Calculated properties

Q: What does HSE06 on r²SCAN geometries give for an O atom (bonded to 4 In at 2.18 to 2.31 Å) (the higher in coupling of 2 such) in a-In-Ga-O (cation ratio In:Ga = 3:1) (quenched sample no. 2, free of defects) (remark: such values missed their lab check; a learned potential made the glass)?
A: The ¹⁷O quadrupolar coupling constant C_Q is -2.78 MHz.

Task: estimate the r²SCAN on HSE06 geometries result for Co substituting for Hf (CoHf) in monoclinic HfO2 (charge -2, spin 3/2, about C1 symmetry, nucleus: Co with 6 O at 2.06 to 2.29 Å, part of the defect and with the most spin) (remark: transition-metal guests' couplings missed their lab check; the orbital term is left out, and may be large; in a test radical the isotropic part was over 25% off the all-electron value).
Answer: A_iso(⁵⁹Co) -155 MHz and axial part (A∥ − A_iso)/2 of the ⁵⁹Co hyperfine coupling 15.1 MHz